Calculated properties

| compound | symmetry | theory | remark | E − EWZ [meV atom⁻¹] |
|---|---|---|---|---|
| AlN | P-6m2 | DFT (r2SCAN) | - | 883.9 |
| zinc-blende GaN | F-43m | DFT (r2SCAN) | doubtful: it includes the strain energy of another functional's geometry | 7.14 |